DFT results

| Crystal | Space group | Theory | ⟨mh*⟩ [m₀] |
|---|---|---|---|
| rubidium lead iodide (RbPbI₃) | Cmcm, no. 63 | r2SCAN+rVV10, averaged at 300 K | 0.66 |